## rhodium diantimonide (RhSb2) (No. 14), ε_[100] = +1.2%, uniaxial
DFT (r2SCAN) results
E_strain: 1.538 meV per atom
uniaxial tensile stress (negative in compression): 1.842 GPa

## CuTlO2 (No. 194), (0001) in-plane biaxial strain of +3%, no out-of-plane cell relaxation
hybrid DFT (HSE06) results
remark: doubtful: the average over energy may be far from the value at the Fermi level itself, and can even change the other way
density of states N(E) averaged over approximately EF ± 0.2 eV: 0.232 states/eV per atom